We ran PBEsol on GdSc5TeO12 (space group P1) (remark: doubtful) and found that its harmonic average of the effective mass of holes over crystal directions is 4.444 m0. When CdPb3S3Se (space group R3m) is calculated with PBEsol, the harmonic average of the effective mass of holes over crystal directions is 0.657 m0. We ran r2SCAN+D4 on Rb2TeSOF4 (space group Cm) (remark: doubtful) and found that its harmonic average of the effective mass of holes over crystal directions is 7.145 m0. We ran r²SCAN on Be3CdSe2Te2 (space group C2) and found that its harmonic average of the effective mass of holes over crystal directions is 0.359 m0, its shear modulus (VRH average) is 34.55 GPa, its Young's modulus (Voigt–Reuss–Hill average) is 87.24 GPa, its ω_max(Γ) of the simulation cell is 506.9 cm-1, its formation energy referenced to the I-42d phases of Be2SeTe and Cd2SeTe is 44.93 meV/atom and its Poisson's ratio νH in the Hill approximation is 0.263. We ran AM05 on HgIn2Te3Se (space group Cm) and found that its harmonic average of the effective mass of holes over crystal directions is 0.468 m0 and its formation energy referenced to the P-42m phases of HgIn2Se4 and HgIn2Te4 is 5.028 meV/atom. When HfCl2IBr (space group Pc) is calculated with rVV10, the harmonic average of the effective mass of holes over crystal directions is 1.674 m0, the shear modulus (VRH average) is 6.70 GPa, the Young's modulus (Voigt–Reuss–Hill average) is 17.34 GPa, the ω_max(Γ) of the simulation cell is 289.4 cm-1, the formation energy referenced to the P2/c phases of HfCl2Br2 and HfCl2I2 is 3.982 meV/atom and the Poisson's ratio νH in the Hill approximation is 0.295. We ran OFR2 on CuAuZnGeS4 (space group I-4) and found that its harmonic average of the effective mass of holes over crystal directions is 0.240 m0. We ran TASK on ordered Mg0.2Zn0.8S0.6Te0.4 (space group Imm2) and found that its harmonic average of the effective mass of holes over crystal directions is 0.636 m0. When ordered Cd0.2Zn0.8S0.8Se0.2 (space group Imm2) is calculated with optPBE-vdW, the harmonic average of the effective mass of holes over crystal directions is 0.357 m0. We ran r²SCAN on Na2ScInBr6 (space group R3) and found that its harmonic average of the effective mass of holes over crystal directions is 2.622 m0. We ran r2SCAN+D3(BJ) on LuTaSe4 (space group P2/c) and found that its harmonic average of the effective mass of holes over crystal directions is 0.329 m0. We ran PBEsol on ScNbO4 (space group C2/m) (remark: doubtful) and found that its harmonic average of the effective mass of holes over crystal directions is 5.739 m0. When Rb2KIrO6 (space group Fm-3m) is calculated with r²SCAN (remark: doubtful), the harmonic average of the effective mass of holes over crystal directions is 4.165 m0. When Al5P3Se3 (space group Pmm2) is calculated with HLE16, the harmonic average of the effective mass of holes over crystal directions is 1.257 m0. When CsBaHgSb (space group F-43m) is calculated with vdW-DF3-opt2, the harmonic average of the effective mass of holes over crystal directions is 0.366 m0, the shear modulus (VRH average) is 12.80 GPa, the Young's modulus (Voigt–Reuss–Hill average) is 32.37 GPa, the elastic stiffness coefficient c11 is 35.19 GPa and the elastic stiffness coefficient c12 is 16.76 GPa. When Mg4BiAsN6 (space group Cm) is calculated with TASK (remark: doubtful), the harmonic average of the effective mass of holes over crystal directions is 1.536 m0. We ran PBEsol on NiPtO3 (space group R-3) (remark: doubtful) and found that its harmonic average of the effective mass of holes over crystal directions is 2.094 m0. When Cs2Na2Mg4As3P (space group I4mm) is calculated with SCAN+rVV10, the harmonic average of the effective mass of holes over crystal directions is 0.660 m0 and the formation energy referenced to the P4mm phases of CsNaMg2P2 and CsNaMg2As2 is 6.003 meV/atom. When Cs3Na3H4F2 (space group Amm2) is calculated with r2SCAN+D3(BJ)-ATM, the harmonic average of the effective mass of holes over crystal directions is 1.327 m0 and the ω_max(Γ) of the simulation cell is 838.9 cm-1. We ran GLLB-SC on PbCd3SSe3 (space group Pmm2) and found that its harmonic average of the effective mass of holes over crystal directions is 0.924 m0. When CsGeSeS2 (space group P1) is calculated with PBEsol (remark: doubtful), the harmonic average of the effective mass of holes over crystal directions is 1.121 m0. We ran PBEsol+D3(BJ) on BeHgS2 (space group Cm) and found that its harmonic average of the effective mass of holes over crystal directions is 0.375 m0. When Ba3SrBi2In2S10 (space group Cm) is calculated with PBEsol, the harmonic average of the effective mass of holes over crystal directions is 0.754 m0, the shear modulus (VRH average) is 22.79 GPa, the Young's modulus (Voigt–Reuss–Hill average) is 58.36 GPa, the ω_max(Γ) of the simulation cell is 336.8 cm-1, the formation energy referenced to the Cmc21 phases of Ba2BiInS5 and Sr2BiInS5 is 0.406 meV/atom and the Poisson's ratio νH in the Hill approximation is 0.280. When CaHgBr2 (space group R-3m) is calculated with PBEsol, the harmonic average of the effective mass of holes over crystal directions is 1.685 m0, the shear modulus (VRH average) is 4.49 GPa, the Young's modulus (Voigt–Reuss–Hill average) is 11.34 GPa, the elastic stiffness coefficient c11 is 23.75 GPa and the elastic stiffness coefficient c12 is 5.64 GPa.